Computed values

tellurantimony (antimony telluride), Au_i defect / DD-RSH-CAM / closest gold–tellurium distance, charge state +1: 2.91 Å / closest gold–antimony distance, charge state -1: 2.64 Å
ordered Mg0.75Cd0.25Te (P-43m, #215), Au_Mg defect, an ordered alloy / DD-RSH-CAM / closest gold–tellurium distance, charge state +3: 2.58 Å / Au off-site displacement, q = +3: 0.94 Å / closest gold–tellurium distance, charge state +1: 2.69 Å / Au off-site displacement, q = +1: 0.17 Å
Bi3SbTe6 (R-3m, #166), Au_i defect, an ordered alloy / DD-RSH-CAM / closest gold–tellurium distance, charge state +1: 2.91 Å